Simulation summary

Q: What does r²SCAN give for the (101) surface plane of tetragonal LaRh2SnGe (P4/nmm, tetragonal) (La-terminated, with RhSn beneath)?
A: The WF is 3.32 eV.

Q: What does r²SCAN with HSE06 band edges give for a fluorine dopant on a sulfur site in orthorhombic Mg2CdS3 (Fdd2, orthorhombic) (16b site (0.01, 0.08, 0.88), under growth conditions most favorable to the defect)?
A: The defect formation energy at the valence band maximum (q = +1) is -0.85 eV and the defect formation energy at the valence band maximum (q = -1) is 4.39 eV.

Q: What does r²SCAN+rVV10 give for the (10-10) surface plane of trigonal TlCrTe2 (P-3m1, trigonal) (Te-terminated, with TlCr beneath)?
A: The WF is 4.84 eV.

Q: What does r²SCAN+rVV10 with HSE06 band edges give for a carbon dopant on a bismuth site in tetragonal Al2BiSb (I-42d, tetragonal) (at the chemical potential limit most favorable to the defect)?
A: The defect formation energy at the valence band maximum (q = 0) is 2.25 eV and the defect formation energy at the valence band maximum (q = -1) is 2.28 eV.

Q: What does r²SCAN+rVV10 give for monoclinic LiPbVO4 (P21/m, monoclinic)?
A: The computed monolayer bandgap Eg is 3.83 eV, the computed Eg,dir (monolayer) is 3.98 eV and the computed monolayer bandgap with SOC is 3.70 eV.

Task: estimate the r²SCAN+rVV10 with HSE06 band edges result for an oxygen dopant on a selenium site in orthorhombic dibismuth triselenide (Pnma, orthorhombic) (4c site (0.22, 0.25, 0.3), most favorable growth conditions for this defect).
Answer: formation energy with the Fermi level at midgap 0.68 eV

Task: estimate the r²SCAN+rVV10 with HSE06 band edges result for an arsenic dopant on a sulfur site in rhombohedral indium(II) sulfide (R3m, rhombohedral) (Wyck. 3a, frac. coords. 0 0 0.5).
Answer: transition level ε(0/-) measured from the VBM 0.32 eV and transition level ε(0/-) measured down from the CBM 1.34 eV

Q: What does HSE06 give for a calcium dopant on an aluminum site neighboring a calcium dopant on an aluminum site in α-aluminum(III) oxide (R-3c, rhombohedral)?
A: The transition level ε(0/-) measured from the VBM is 1.50 eV, the transition level ε(0/-) measured down from the CBM is 6.61 eV, the transition level ε(-/2-) measured from the VBM is 1.84 eV and the transition level ε(-/2-) measured down from the CBM is 6.27 eV.

Task: estimate the r²SCAN with HSE06 band edges result for F on O's site in KNa2O(OH) (I4mm) (site 2a at 0 0 0.36).
Answer: transition level ε(+/-) measured from the VBM 3.65 eV and transition level ε(+/-) measured down from the CBM 0.19 eV

Q: What does r²SCAN+rVV10 with HSE06 band edges give for Co on Zn's site in Ag2ZnSiTe4 (I-4)?
A: The full width at half maximum of the emission band at 300 K for hole capture at charge -1 is 0.19 eV.

Q: What does r²SCAN with HSE06 band edges give for a chromium dopant on a zirconium site in orthorhombic ordered Hf0.5Zr0.5O2 (Cmmm, orthorhombic)?
A: The photoluminescence linewidth at 300 K for recombination of a conduction-band electron with the defect in charge state 0 is 0.65 eV.

Q: What does r²SCAN give for the (110) surface of CaMg2F6 (C2/m) (ending in F over F and Mg)?
A: The computed Eg(surface) is 7.40 eV.